Calculated properties

## Ni₂MnGa (space group Fm3̄m, no. 225)
r²SCAN results
net magnetic moment: 1.2 μB/atom
experiment: saturation moment per atom = 1 μB (bulk samples)

## IrAsS (space group Pca2₁, no. 29)
r²SCAN results
net magnetic moment: 0.0 μB/atom

## Mg₃Rh₃Pb (space group R3̄m, no. 166)
r²SCAN results
net magnetic moment: 0.0 μB/atom

## Tl2GeTeO6 (space group R3)
HSE results
net magnetic moment: 0.0 μB/atom

## rock-salt SnAs (space group Fm3̄m, no. 225)
r²SCAN results
net magnetic moment: 0.0 μB/atom

## Ni₃Sb (space group P6₃/mmc, no. 194)
r²SCAN results
net magnetic moment: 0.0 μB/atom

## ZrRhCu₂ (space group I4/mmm, no. 139)
r²SCAN results
net magnetic moment: 0.0 μB/atom

## Ba₂Bi₂Te (space group Immm, no. 71)
r2SCAN+rVV10 results
net magnetic moment: 0.0 μB/atom

## Sc₂NCl (space group P6₃/mmc, no. 194)
r2SCAN+rVV10 results
net magnetic moment: 0.0 μB/atom

## K₂LaO₂ (space group P3̄m1, no. 164)
GGA-PBE results
net magnetic moment: 0.0 μB/atom

## NaPdPb (space group P2₁/m, no. 11)
GGA-PBEsol results
net magnetic moment: 0.0 μB/atom

## NOClF₂ (space group P2₁/m, no. 11)
r2SCAN+D4 results
net magnetic moment: 0.0 μB/atom

## LiTl₂LaCl₆ (space group Fm3̄m, no. 225)
r2SCAN+rVV10 results
net magnetic moment: 0.0 μB/atom

## Ba₂PdHg (space group Fm3̄m, no. 225)
r²SCAN results
net magnetic moment: 0.0 μB/atom

## HBO₂ (space group Cc, no. 9)
r2SCAN+D4 results
net magnetic moment: 0.0 μB/atom

## AlHf₂N₃ (space group R3m, no. 160)
r2SCAN+rVV10 results
net magnetic moment: 0.0 μB/atom

## Cs₂Cl₃ (space group P4₂/mnm, no. 136)
r2SCAN+rVV10 results
net magnetic moment: 0.0 μB/atom

## AgAu₃Bi₂ (space group R3̄m, no. 166)
r²SCAN results
net magnetic moment: 0.0 μB/atom

## In₄Ge₅Se₄Br₂ (space group R3̄m, no. 166)
r2SCAN+rVV10 results
net magnetic moment: 0.0 μB/atom

## Li₂BeF₄ (space group Ama2, no. 40)
r2SCAN+rVV10 results
net magnetic moment: 0.0 μB/atom

## CoBe2 (space group I4/mmm)
r²SCAN results
net magnetic moment: 0.0 μB/atom

## Mg₂TiPd₃ (space group P3̄m1, no. 164)
GGA-PBEsol results
net magnetic moment: 0.0 μB/atom

## Mg₃ZrHg₅ (space group P4/mmm, no. 123)
r2SCAN+rVV10 results
net magnetic moment: 0.0 μB/atom

## NbReO₆ (space group I4mm, no. 107)
vdW-DF-cx results
net magnetic moment: 0.0 μB/atom